Calculated properties

HfInCuSe4 in Imma, orthorhombic was studied in r2SCAN+SOC, where its depth of the split-off band below the valence-band maximum equals 0.22 eV, its spin-splitting energy ΔE (VB) equals 0.00 meV, its linear-in-k valence-band spin-splitting parameter equals 0.00 eV Å, its SOC-induced conduction-band spin splitting equals 0.00 meV and its conduction-band spin-splitting constant α equals 0.00 eV Å.

Within r2SCAN+U, MnLiP3O9 in P212121, orthorhombic is found to have an elastic stiffness C44 of 23.4 GPa, an elastic stiffness C55 of 39.9 GPa and an elastic stiffness C66 of 49.9 GPa.

BiZn2Sr5 in I4/mcm, tetragonal was studied in r2SCAN meta-GGA, where its bulk modulus B equals 25 GPa.

Y4SiSe3 in Cmmm, orthorhombic was studied in r2SCAN meta-GGA, where its calculated band gap E_g equals 0.00 eV.

Within r2SCAN meta-GGA, Mn4Nb3Ti in P4/mmm, tetragonal is found to have an EFG tensor eigenvalue V_zz for Ti of -0.44 ×10²¹ V/m², a Ti quadrupolar asymmetry parameter η_Q of 0.00, an absolute value of eQV_zz/h at the titanium nucleus of 2.63 MHz and a Ti NQR frequency ν_NQR (highest line) of 0.563 MHz.

Within r2SCAN meta-GGA, copper antimony disulfide (CuSbS2) in C2/c, monoclinic is found to have an elastic stiffness C11 of 80.1 GPa, an elastic stiffness C12 of 28.8 GPa, an elastic stiffness C13 of 18.2 GPa, an elastic stiffness C22 of 37.6 GPa, an elastic stiffness C23 of 23.1 GPa and an elastic stiffness C33 of 58.1 GPa.

In5Au6Ca in C2/m, monoclinic was studied in r2SCAN meta-GGA, where its heat of formation equals -0.34 eV per atom.

Within r2SCAN+rVV10, Y3In3HfSe8 in R-3m is found to have a minimum hafnium–selenium bond distance d_min of 2.70 Å, a minimum yttrium–selenium bond distance d_min of 2.84 Å and a minimum indium–selenium bond distance d_min of 3.21 Å.

IrCo2Pa in P4/mmm, tetragonal was studied in r2SCAN meta-GGA, where its absorption cross section per unit volume of a small sphere in water from 400 to 700 nm equals 7.1 μm²/μm³ and its absorption cross section per unit volume of a small sphere in water from 700 to 1350 nm equals 4.5 μm²/μm³.

Within r2SCAN meta-GGA, Zn6CuTi2 in Cmmm, orthorhombic is found to have an absolute value of eQV_zz/h at the copper nucleus of 3.92 MHz and a Cu NQR frequency ν_NQR (highest line) of 2.05 MHz.

RbCs2I3 in P-3m1, trigonal was studied in r2SCAN+rVV10, where its 5p-projected electron count per Cs site in the occupied bands equals 6.0, its normalized first moment of the occupied Cs 5p projected density of states about the VBM equals -6.85 eV, its 4p-projected electron count per Rb site in the occupied bands equals 6.0, its normalized first moment of the occupied Rb 4p projected density of states about the VBM equals -9.35 eV, its 5p-projected electron count per I site in the occupied bands equals 5.8 and its normalized first moment of the occupied I 5p projected density of states about the VBM equals -0.37 eV.

Within r2SCAN meta-GGA, Pd6NbTa in Pmm2, orthorhombic is found to have a bare intraband plasma frequency ħω_p of 3.84 eV, a lowest bare plasma energy over all polarisations of 3.16 eV, a lowest plasmon energy of 9.57 eV, a solar-weighted absorptance of an optically thick sample of 44 %, a luminous transmittance of a 10 nm thick film of 15 % and a hyperbolic spectral bandwidth Δ(ħω) of 0.00 eV.